At the r²SCAN+U level, LiV2SiO6 (No. 5) shows a maximum on-site magnetic moment of 1.44 μ_B, a net magnetization of 0.00 T and a lowest energy among non-FM spin configurations, referenced to FM of -29.2 meV per magnetic atom.

According to r²SCAN+rVV10, the lead copper fluoride Pb2CuF6 (No. 14) has an E_f of -2.37 eV per atom.

At the r2SCAN level, intermetallic CoPd (No. 221) shows a net spin moment of 0.00 Bohr magnetons per atom. In the lab, CoPd (phase not stated) shows a saturation moment per atom of 1.16 μB.

At the PBE level, La4O3N2 (Cmcm) shows a net spin moment of 0.00 Bohr magnetons per atom.

According to r2SCAN, Th2AlSn (Fm-3m) has a calculated bandgap energy of 0.00 eV.

At the r2SCAN level, NdH(BH4)2 (No. 8) shows an E_f of -0.33 eV per atom.

At the r2SCAN level, NiGa4SiS4 (No. 82) shows a shear modulus G of 41.2 GPa and a Young's modulus of 106 GPa.

According to r2SCAN, the lanthanum molybdenum oxide LaMoO4 (No. 88) (remark: the magnetic order is undecided) has a maximum on-site magnetic moment of 0.43 μ_B, a net magnetization of 0.14 T and a lowest energy among non-FM spin configurations, referenced to FM of 0.0 meV per magnetic atom.